First-principles data

r²SCAN run on ScNi5 (space group P6/mmm), Al substituting for Ni (6-fold site), 6.67% Al finished: density of electronic states g(E) within roughly 0.4 eV on either side of the Fermi level = 0.863 states/eV per atom, electron spin polarization in an energy window around EF = -32.40 %, highest spin moment of any atom = 0.352 μ_B
r2SCAN+SOC run on MgHfRhGa (space group F-43m, #216) finished: density of electronic states g(E) within roughly 0.4 eV on either side of the Fermi level = 0.422 states/eV per atom
HSE run on MoRu4Ni3 (space group Pmm2) finished: density of electronic states g(E) within roughly 0.4 eV on either side of the Fermi level = 0.724 states/eV per atom
HSE run on LaHfRh2 (space group P4/mmm) finished: density of electronic states g(E) within roughly 0.4 eV on either side of the Fermi level = 0.650 states/eV per atom
LDA (VWN) run on Ti4Mo2CoNi (space group I4/mmm, #139) finished: density of electronic states g(E) within roughly 0.4 eV on either side of the Fermi level = 0.942 states/eV per atom
WC run on NaSr2Ta3O9 (space group P-3m1, #164) finished: density of electronic states g(E) within roughly 0.4 eV on either side of the Fermi level = 0.185 states/eV per atom
r2SCAN+rVV10 run on PtPd4InGe (space group P4/mmm), neutral In-on-Pd antisite, 28-atom cell finished: density of electronic states g(E) within roughly 0.4 eV on either side of the Fermi level = 0.204 states/eV per atom
mBEEF run on Ba2MgIrO6 (space group Fm-3m, #225) (remark: not the ground state) finished: density of electronic states g(E) within roughly 0.4 eV on either side of the Fermi level = 0.246 states/eV per atom, electron spin polarization in an energy window around EF = 56.19 %, highest spin moment of any atom = 1.450 μ_B